otherwise Cl-covered Si(001)-2×1, band of the symmetric As-Cl stretch of Cl bonded to As (one mode per cell) at the reacting site after the step AsCl3(g) → AsCl2* + Cl* (at the two atoms of one dimer (bare Si and bare Si)), 2.4 nm² cell by rev-vdW-DF2 (remark: not checked against measurements; the product may have lower forms) => infrared intensity (per cell, field normal to the surface) 12 km/mol
amorphous SiO2 with 4.1 OH/nm², band of the Si-Cl stretch of Cl bonded to Si (mixed with the skeletal bend at Si bonded to two C, Cl and O; one mode per cell) at the reacting site after the step O-H* + SiMe3Cl → O-SiMe2Cl* + CH4, cell area 1.5 nm² by r2SCAN+rVV10 (remark: not checked against measurements; one small patch, and a learned potential made the glass; the product may have lower forms; less sure, as it couples to atoms that were held) => infrared intensity (per cell, field normal to the surface) 2.7 km/mol